the rhombohedral RbLuS2(10-14)/hexagonal BaAgP(11-20) interface was studied in r2SCAN+rVV10 with HSE06 band edges, where its valence offset (film less substrate) equals -1.88 eV and its conduction offset (film less substrate) equals 0.618 eV.
Within r2SCAN+rVV10 with HSE06 band edges, F-43m LiZnN(110) on Fm-3m HfO2(110) is found to have a valence offset (film less substrate) of 1.84 eV and a conduction offset (film less substrate) of -1.69 eV.
Zr2Zn2Al (I4/mmm) (partner: Ru(0001)) was studied in DFT (r2SCAN), where its work of adhesion to Ru(0001) by r2SCAN equals 2.92 J/m², its wetting ratio with Ru(0001) by r2SCAN equals 0.519 and its energy of the interface with Ru(0001) by r2SCAN equals 1.25 J/m².
cubic LiI(100)/orthorhombic PdP2O6(010) was studied in r2SCAN+rVV10, where its shortest distance across equals 1.86 Å.